First-principles data

[PBE] SiGeO4 [F-43m]: ρ_calc = 2.325 g/cc, average nearest-neighbor distance ⟨dNN⟩ = 1.645 Å
[PBEsol] Ta2Al3C4 [P63/mmc], at 7.5 GPa: electronic density of states near the Fermi level (within about 0.4 eV) = 0.136 states/eV per atom
[r²SCAN+rVV10] rhombohedral In4C2Ge [R3m, No. 160], at 8 GPa: V/N = 18.2 Å³ per atom
[r2SCAN] Ge2CO6 [C222], at 7.5 GPa: calculated VBM–CBM gap = 4.53 eV